Simulation summary

RuNiAl2 (space group P4/mmm) by SevenNet-0 (machine-learned potential) -> E_form -0.7 eV per atom
4H-SiC (space group P63mc), (10-10) surface, 5.4 Å film, hydrogen-capped by PET-OMat-S+D3(BJ) (machine-learned potential) -> surface energy γ relative to the bulk crystal and gas-phase H₂ 0.144 J m-2